Within r²SCAN, an O atom (bonded to 2 In and 1 Ga; 3.67 Å from the defect) at an O vacancy (charge +2; the missing O was bonded to 1 In and 2 Ga; nearest metals Ga at 2.1 Å, In at 2.4 Å, Ga at 2.6 Å, In at 3.3 Å and In at 3.3 Å) in a-In-Ga-O (cation ratio In:Ga = 2:1) (remark: such values missed their lab check; a learned potential made the glass) is found to have a quadrupole coupling C_Q of ¹⁷O of 4.34 MHz and a field-gradient asymmetry η of 0.25.
H2 adsorbed on Mo(110) precovered with 1.7 (CH3)3CN per nm² (1.75 nm² cell) was studied in RPBE//rev-vdW-DF2 (remark: the same calculation in rev-vdW-DF2 missed its lab check on clean surfaces), where its adsorption energy (negative if bound) equals -0.18 eV.
The reaction Al(acac)3* + 3 H* (on O) → Al vacancy holding 3 H + Al(acac)3(g) at a top Al atom (originally bonded to 3 O) on bare amorphous Al2O3 surface (lateral cell area of 1.11 nm²) was studied in r2SCAN+rVV10 (remark: not checked against measurements; crowded by its periodic images; one patch of a glass that a learned potential made), where its desorption energy of the etch product equals 2.48 eV.
Randomly placed O atoms on N sites in HfN [Fm-3m] (5.8 per 100 lattice sites, or 12% of the N sites) was studied in GGA-PBEsol, where its shortest distance from O to the nearest O equals 3.00 Å, its shortest distance from O to the nearest N equals 3.07 Å, its shortest distance from O to the nearest Hf equals 2.23 Å, its shortest distance from N to the nearest N equals 3.12 Å, its shortest distance from N to the nearest Hf equals 2.15 Å and its shortest distance from Hf to the nearest Hf equals 3.02 Å.
Te incorporated on the O sublattice in β-gallia [C2/m, No. 12] (O site in a shell of 3 Ga, mean radius 1.91 Å, charge states +3 and +2 with net moments of 1 μB and 0 μB respectively) was studied in DD-r2SCAN (remark: one charge is never the lowest (negative U); the host also self-traps holes; such barriers missed their lab check, and real ones can be far lower), where its classical capture barrier from the configuration-coordinate curves (hole capture at charge +2) equals 0.27 eV and its Marcus capture barrier (hole capture at charge +2) equals 0.19 eV.
Within r2SCAN with semicore states, an O atom (bonded to 1 In and 2 Zn at 1.90 to 2.16 Å) in a-In-Zn-O (cation ratio In:Zn = 1:1) (defect-free, melt-quenched sample 4) (remark: such values missed their lab check; a learned potential made the glass) is found to have a quadrupole coupling C_Q of ¹⁷O of -2.74 MHz.
wurtzite AlN(0001) sandwiched between short-circuited Re(0001) electrodes (8 cation planes thick, hcp Re strained to fit the film, abrupt single-domain model, planes counted from the interface that the polarization points away from) was studied in r2SCAN+rVV10 (remark: not checked against measurements), where its mean cation Bader charge in cation plane 7 equals 2.39 e and its mean cation Bader charge in cation plane 8 equals 2.28 e.
Within RPBE//r2SCAN+rVV10, the removal of one surface atom as HfF4(g) on restructured a-HfO2 with F after adsorption of 0.8 HF molecules per nm² (lateral cell area of 1.20 nm²) (remark: not checked against measurements; an upper bound; one patch of a glass that a learned potential made) is found to have a removal energy (at the easiest site found, with any ligands taken from the surface) of 2.08 eV.
Within r2SCAN+rVV10, polar orthorhombic (Pca21) Hf0.5Zr0.5O2 with Sc on 6.25% of the cation sites and F on 3.12% of the anion sites (zero external stress, single Hf15Zr15Sc2O62F2 SQS cell, concerted ferroelectric switching by O migration across the cation layers via Pbcm) is found to have a volume per cation site (at the transition state) of 32.75 Å³ and a calculated band gap (at the transition state) of 4.67 eV.
Within PBEsol on r2SCAN geometries, Mo on Ni's site at the antiphase boundary on (110) in cubic nickel monoaluminide [Pm-3m, No. 221] (fault vector 1/2[1-11], slid laterally off the ideal configuration) (remark: not checked against measurements) is found to have a segregation energy (on the site nearest the fault plane, negative if bound) of -0.069 eV.
O at the Σ13 (510)[001] symmetric tilt grain boundary in fcc Cu (interstitial, 3.07 solute atoms per nm²) was studied in LAK + Landauer transport (remark: the same calculation in r2SCAN missed its lab check on pure metals' clean boundaries; may not be converged), where its specific resistance added to the clean boundary's equals 0.412 fΩ m², its specific resistance equals 0.527 fΩ m², its mean electron reflection probability equals 37.3 % and its Landauer conductance per area equals 0.7067 ×10¹⁵ S/m².
Within r2SCAN on PBEsol geometries, randomly placed Al atoms on Zr sites in tetragonal zirconium trialuminide [I4/mmm, No. 139] (tetragonal D0_23, overall defect site fraction 2.9/100, or 12% on the zirconium sublattice) is found to have a density of states at the Fermi level of 0.28 states/(eV atom).